DFT results

| formula | space group | case | theory | remark | calculated min. direct gap [eV] | experimental value |
|---|---|---|---|---|---|---|
| cubic tungsten(VI) oxide | - | - | HSE06@PBE | - | 3.205 | WO3 (P21/c): smallest direct gap = 3.5 eV (direct optical gap, photoelectrochemical) |
| ilmenite-type LiNbO3 | R-3 | - | HSE06@PBE | - | 5.935 | LiNbO3 (R3c): smallest direct gap = 4.3 eV (single crystal, 298 K, direct transition) |
| SnGeSi₂O₈ | Imm2 | +2% biaxial strain in the (010) plane | HSE06 | - | 3.957 | - |
| perovskite cesium cadmium fluoride | - | +3% biaxial strain in the (111) plane | GW (G₀W₀@PBE) | - | 6.742 | - |
| NbAlSr₃O₇ | I4mm | - | LDA | doubtful: the gap is so narrow that the bands may be crossed or inverted | 0.612 | - |
| Sn7MgO8 | R3m | - | rev-vdW-DF2 | - | 1.041 | - |
| ordered Al₀.₅In₀.₅N | Pm | on the lattice of ScInN2 | PBEsol | - | 1.014 | Al0.5In0.5N (alloy, wurtzite, P63mc): optical gap = 2.56 eV (film, sputtered on sapphire, degenerate n-type 10^20-10^21 cm-3, Burstein-Moss shifted) |
| SnGeSSe | Pmc21 | - | rev-vdW-DF2 | - | 0.810 | - |